{"formula": "YCo4Sn6", "sg": "I-42m", "case": "(001) surface, 4.6 Å film", "xc": "r²SCAN", "surface energy [J/m2]": 1.20}
{"formula": "hexagonal PPd6Sb2", "sg": "#189", "case": "(10-10) surface, 18.0 Å film", "xc": "HSE", "remark": "doubtful: it includes the strain energy of another functional's geometry", "surface energy [J/m2]": 0.65}
{"formula": "tetragonal GeLaPd2Sb", "sg": "#129", "case": "(110) surface, 4.5 Å film", "xc": "r²SCAN+SOC", "remark": "doubtful: it includes the strain energy of another functional's geometry", "surface energy [J/m2]": 1.01}
{"formula": "hexagonal Au5Ba", "sg": "#191", "case": "(10-10) surface, 12.0 Å film", "xc": "HISS", "remark": "doubtful: it includes the strain energy of another functional's geometry", "surface energy [J/m2]": 0.89}
{"formula": "tetragonal Al4Ni3Pt", "sg": "#139", "case": "(100) surface, 4.1 Å film", "xc": "r²SCAN", "surface energy [J/m2]": 1.68}
{"formula": "monoclinic AtC2Ca2", "sg": "#15", "case": "(010) surface, 8.5 Å film", "xc": "SG4", "remark": "doubtful: it includes the strain energy of another functional's geometry", "surface energy [J/m2]": 0.65}
{"formula": "rhombohedral BiF6In", "sg": "#148", "case": "(11-20) surface, 11.7 Å film", "xc": "BEEF-vdW", "remark": "doubtful: it includes the strain energy of another functional's geometry", "surface energy [J/m2]": 0.51}
{"formula": "orthorhombic CdPb2S3", "sg": "#71", "case": "(001) surface, 6.1 Å film", "xc": "SevenNet-l3i5 (machine-learned potential)", "surface energy [J/m2]": 0.44}
{"formula": "monoclinic Pb5SSe2Te2", "sg": "#12", "case": "(010) surface, 6.6 Å film", "xc": "HSE", "remark": "doubtful: it includes the strain energy of another functional's geometry", "surface energy [J/m2]": 0.48}
{"formula": "tetragonal FrLiMgTe2", "sg": "#119", "case": "(100) surface, 6.9 Å film", "xc": "PET-MAD-S 1.6 (machine-learned potential)", "surface energy [J/m2]": 0.43}
{"formula": "tetragonal CdMgSSe", "sg": "#123", "case": "(110) surface, 10.9 Å film", "xc": "PET-OMAD-S (machine-learned potential)", "surface energy [J/m2]": 0.26}
{"formula": "cubic Pb3Yb", "sg": "#221", "case": "(111) surface, 5.6 Å film", "xc": "HISS+SOC", "remark": "doubtful: it includes the strain energy of another functional's geometry", "surface energy [J/m2]": 0.42}
{"formula": "ThCr2Si2-type BaRu2As2", "sg": "I4/mmm", "case": "(101) surface, 11.8 Å film", "xc": "WC", "remark": "doubtful: it includes the strain energy of another functional's geometry", "surface energy [J/m2]": 1.38}
{"formula": "hexagonal AlCu3Nb2", "sg": "#194", "case": "(10-10) surface, 8.5 Å film", "xc": "r²SCAN", "surface energy [J/m2]": 2.12}
{"formula": "tetragonal Cu3Sn", "sg": "#139", "case": "(100) surface, 3.8 Å film", "xc": "r²SCAN", "surface energy [J/m2]": 1.06}
{"formula": "Sr2NiCu", "sg": "R3m", "case": "(11-20) surface, 8.3 Å film", "xc": "MACE-MPA-0 (machine-learned potential)", "surface energy [J/m2]": 0.57}
{"formula": "tetragonal MoNb2", "sg": "#139", "case": "(100) surface, 8.0 Å film", "xc": "r²SCAN+rVV10", "remark": "doubtful: it includes the strain energy of another functional's geometry", "surface energy [J/m2]": 3.21}
{"formula": "tetragonal InMgZr2", "sg": "#139", "case": "(100) surface, 6.5 Å film", "xc": "PET-OMat-S (machine-learned potential)", "surface energy [J/m2]": 1.28}
{"formula": "monoclinic NbNiPZr", "sg": "#11", "case": "(010) surface, 5.3 Å film", "xc": "HISS", "remark": "doubtful: it includes the strain energy of another functional's geometry", "surface energy [J/m2]": 2.50}
{"formula": "cubic BIr6Sc2", "sg": "#225", "case": "(111) surface, 13.8 Å film", "xc": "GGA-PBEsol", "surface energy [J/m2]": 2.71}
{"formula": "tetragonal CdCu2GeSe4", "case": "(100) surface, 14.3 Å film", "xc": "PET-MAD-S 1.6 (machine-learned potential)", "surface energy [J/m2]": 0.71}
{"formula": "InAlAs2", "sg": "P3m1", "case": "(11-20) surface, 16.6 Å film", "xc": "LDA", "remark": "doubtful: it includes the strain energy of another functional's geometry", "surface energy [J/m2]": 0.65}
{"formula": "Ni7Al", "sg": "I4/mmm", "case": "(100) surface, 8.7 Å film", "xc": "EAM (force field)", "surface energy [J/m2]": 2.05}
{"formula": "orthorhombic O3Pb2", "sg": "#62", "case": "(001) surface, 8.8 Å film", "xc": "mBEEF", "remark": "doubtful: it includes the strain energy of another functional's geometry", "surface energy [J/m2]": 0.51}